Simulation summary

Within r2SCAN, the (110) surface of Pd2AuBi (Fm-3m) (7.0 Å slab) is found to have a density of states within about 0.2 eV of the Fermi energy of 0.398 states/eV per atom. Within TM, aluminum-site antimony (Sb_Al) in CsCl-type FeAl (1 of 16 replaced) is found to have a density of states within about 0.4 eV of the Fermi energy of 1.072 states/eV per atom, a spin polarization near the Fermi level of -52.24 %, a total magnetization of the cell of 8.027 μ_B and a maximum local spin moment of 0.863 μ_B. Within r2SCAN+SOC, tin-site palladium (Pd_Sn) in δ-AuSn (P63/mmc) (doped with 25% palladium) is found to have a density of states within about 0.4 eV of the Fermi energy of 0.452 states/eV per atom. Cs4Mg2SnSi (Amm2) was studied in HSE06, where its shear modulus (VRH average) equals 5.02 GPa, its Hill-averaged Young's modulus equals 13.15 GPa, its E_mix (ref. Cs2MgSi and Cs2MgSn, both Cmcm) equals 0.334 meV per atom, its ν (Hill average) equals 0.310, its longitudinal sound velocity v_l (polycrystalline) equals 2.343 km s⁻¹ and its transverse sound velocity v_t of the polycrystalline aggregate equals 1.230 km s⁻¹. Within PBEsol, a neutral vacancy on the copper sublattice (V_Cu) in CuHg2InSe4 (Cm) (32-atom supercell, elemental reference states) is found to have an E_form of 0.6 eV. Within LAK, LaTiGe3 (P63/mmc) is found to have a density of states within about 0.4 eV of the Fermi energy of 0.280 states/eV per atom. Tl2ZrSe3 (P21/m) was studied in r2SCAN, where its effective mass of electrons equals 0.82 mₑ. Within SevenNet-l3i5 (machine-learned potential), a neutral Mg-on-Pd antisite (site 4 of 5) in MgTiPd14 (P4/mmm) (32-atom cell, from the pure elements) is found to have an E_form of -0.7 eV. Within r2SCAN+D3(BJ)-ATM, a neutral vacancy on the indium sublattice (V_In) (12-fold site) in Ag4CuIn (Cm) (36-atom supercell, elemental reference states) is found to have an E_form of 0.6 eV. Within LDA, the (100) surface of TiNbGe (I4/mmm) (11.2 Å film) (remark: doubtful: it includes the strain energy of another functional's geometry) is found to have a surface formation energy of 2.5 J/m2. BaSi6 (Cmcm) was studied in v2-sregTM, where its density of states within about 0.4 eV of the Fermi energy equals 0.321 states/eV per atom. Within evGW0@r2SCAN, the (111) surface of Rb2ZrBr6 (Fm-3m) (12.3 Å slab) is found to have a computed direct band gap of 6.266 eV. Within HSE06, Co4Pd5PtNi2 (P1) is found to have a density of states within about 0.4 eV of the Fermi energy of 0.322 states/eV per atom, a spin polarization near the Fermi level of -27.75 % and a maximum local spin moment of 2.305 μ_B. Sulfur-site phosphorus (P_S) (next to 3 Ti) in TiMoS2Se2 (P3m1) (1 of 8 replaced) was studied in PET-OMAD-S (machine-learned potential) (remark: doubtful: it includes the strain energy of another functional's geometry), where its substitutional energy equals 2.2 eV. Germanium-site arsenic (As_Ge) in BaAuGe (P213) (1 of 8 replaced) was studied in r2SCAN, where its cell length a equals 6.944 Å, its average distance from the dopant site to its 3 nearest neighbors equals 2.598 Å and its ΔV/V (per-atom volumes) equals 0.175 %. Magnesium-site indium (In_Mg) in antiperovskite MgCo3C (doped with 25% indium) was studied in HISS (remark: doubtful: the cells may be in different spin or electronic states, so their differences needn't come from the stated change), where its density of states within about 0.4 eV of the Fermi energy equals 0.295 states/eV per atom, its spin polarization near the Fermi level equals -59.69 %, its total magnetization of the cell equals 22.28 μ_B and its maximum local spin moment equals 1.900 μ_B.